compound & system & functional & remark & result \\
\hline
AlF3* → AlF2* + F* on Al/Ru-terminated RuAl(110) & - & RPBE//rev-vdW-DF2 & - & reaction barrier measured from the adsorbed reactant 0.66 eV; E_TS − E(gas-phase reactant) -0.31 eV \\
hydroxylated rutile SnO2(110) with terminal OH at 4.7 nm⁻² and bridging OH at 4.7 nm⁻² & reaction O-H* + InMe3 → O-InMe2* + CH4 (first ligand exchange), A = 1.29 nm² per surface cell & rev-vdW-DF2//r2SCAN+rVV10 & r2SCAN+rVV10 missed its lab check on barriers; other bonds change too; sensitive to the slab's thickness & activation energy from the adsorbed state 0.26 eV; transition state energy with respect to the isolated reactants -0.42 eV; reverse barrier from the adsorbed products 1.66 eV; overall energy barrier including desorption (largest rise from any state to a later one) 0.26 eV \\